1. SnZn₂S₄ [I-4]: r2SCAN formation energy from the elements -0.73 eV atom⁻¹
2. GaGeTe [R-3m]: optB86b-vdW formation energy from the elements -0.22 eV atom⁻¹
3. BiAl₂Sb [I-42d]: HSE06+D3 formation energy from the elements -0.05 eV atom⁻¹
4. Nb2Au [I4/mmm]: r2SCAN formation energy from the elements 0.03 eV atom⁻¹
5. Ba3Pb2S7 [P21/c]: r²SCAN+rVV10 formation energy from the elements -1.34 eV atom⁻¹
6. InGaTe3 [Cc]: r2SCAN formation energy from the elements -0.42 eV atom⁻¹
7. VAgTeO₆ [P-31c]: r²SCAN+U formation energy from the elements -1.40 eV atom⁻¹
8. Mn₆TbGe₆ [P6/mmm]: r2SCAN formation energy from the elements -0.29 eV atom⁻¹
9. Pa15TiN16 [Im-3m]: r2SCAN formation energy from the elements -1.76 eV atom⁻¹
10. Sr2CuO3 [Immm]: r2SCAN formation energy from the elements -2.32 eV atom⁻¹
11. Cu₂Li [Fd-3m]: r²SCAN+rVV10 formation energy from the elements -0.01 eV atom⁻¹
12. BiPd₂Nd₅ [I4/mcm]: r2SCAN formation energy from the elements -0.72 eV atom⁻¹